DFT results

[ωB97X-D3(BJ)] homogeneous gas reaction in which TaF5 and Zn(C2H5)2 swap ligands to yield Ta(C2H5)F4 and Zn(C2H5)F: Ta-F distance (reacting bond in the first reactant) = 1.85 Å, Ta-F Mayer bond order (reacting bond in the first reactant) = 1.07, Hirshfeld charge on the Ta in the first reactant = 1.04 e, Zn-C distance (reacting bond in the second reactant) = 1.96 Å, Zn-C Mayer bond order (reacting bond in the second reactant) = 0.97, Hirshfeld charge on the Zn in the second reactant = 0.48 e
[ωB97X-D3(BJ)] TaF5 + Si2H6 → Ta(SiH3)F4 + SiH3F silylation transition state in the gas phase, singlet path: Ta-F distance (breaking bond) = 2.19 Å, Ta-F Mayer bond order (breaking bond) = 0.33, Si-Si distance (breaking bond) = 2.57 Å, Si-Si Mayer bond order (breaking bond) = 0.55, Ta-Si distance (forming bond) = 2.62 Å, Ta-Si Mayer bond order (forming bond) = 0.67
[ωB97X-D3(BJ)] transition state for the abstraction channel leading to TaF4 + SiCl3F in the gas-phase reaction of TaF5 with SiCl3, doublet path: Ta-F distance (breaking bond) = 2.00 Å, Ta-F Mayer bond order (breaking bond) = 0.66, Si-F distance (forming bond) = 2.22 Å, Si-F Mayer bond order (forming bond) = 0.28
[ωB97X-D3(BJ)] bimolecular gas-phase insertion step SiH2 + TaF5 → Ta(SiH2F)F4: Ta-F distance (broken bond, in the product) = 3.57 Å, Ta-F Mayer bond order (broken bond, in the product) = 0.02, Ta-Si distance (new bond in the product) = 2.62 Å, Ta-Si Mayer bond order (new bond in the product) = 0.97, Si-F distance (new bond in the product) = 1.61 Å, Si-F Mayer bond order (new bond in the product) = 1.08
[ωB97X-D3(BJ)] gaseous TaF2Cl2⁺, singlet, cation of: dichlorodifluorotantalum: Ta-F distance (center to ligand) = 1.809 Å, Ta-Cl distance (center to ligand) = 2.199 Å, Cl-Ta-Cl angle = 109 degrees, smallest Cl-Ta-F angle = 109 degrees, largest Cl-Ta-F angle = 110 degrees, F-Ta-F angle = 110 degrees
[ωB97X-D3(BJ)] the gas-phase ligand exchange TaF5 + Al(CH3)3 → Ta(CH3)F4 + Al(CH3)2F: Ta-F distance (reacting bond in the first reactant) = 1.85 Å, Ta-F Mayer bond order (reacting bond in the first reactant) = 1.07, Hirshfeld charge on the Ta in the first reactant = 1.04 e, Al-C distance (reacting bond in the second reactant) = 1.96 Å, Al-C Mayer bond order (reacting bond in the second reactant) = 1.05, Hirshfeld charge on the Al in the second reactant = 0.59 e
[ωB97X-D3(BJ)] the transition state of the gas-phase protolysis TaF5 + (CH3)3CNH2 → Ta((CH3)3CNH)F4 + HF, singlet path: Ta-F distance (breaking bond) = 2.45 Å, Ta-F Mayer bond order (breaking bond) = 0.19, H-N distance (breaking bond) = 3.01 Å, H-N Mayer bond order (breaking bond) = 0.00, Ta-N distance (forming bond) = 1.98 Å, Ta-N Mayer bond order (forming bond) = 1.24
[ωB97X-D3(BJ)] gaseous TaF3(NH2)⁺, singlet, cation of: amidotrifluorotantalum: Ta-F distance (center to ligand) = 1.816 Å, Ta-N distance = 1.898 Å, smallest F-Ta-F angle = 108 degrees, largest F-Ta-F angle = 116 degrees, smallest F-Ta-N angle = 107 degrees, largest F-Ta-N angle = 108 degrees
[ωB97X-D3(BJ)] homogeneous gas reaction in which TaF5 and BCl3 swap ligands to yield TaClF4 and BCl2F: Ta-F distance (reacting bond in the first reactant) = 1.85 Å, Ta-F Mayer bond order (reacting bond in the first reactant) = 1.07, Hirshfeld charge on the Ta in the first reactant = 1.04 e, B-Cl distance (reacting bond in the second reactant) = 1.74 Å, B-Cl Mayer bond order (reacting bond in the second reactant) = 1.33, Hirshfeld charge on the B in the second reactant = 0.16 e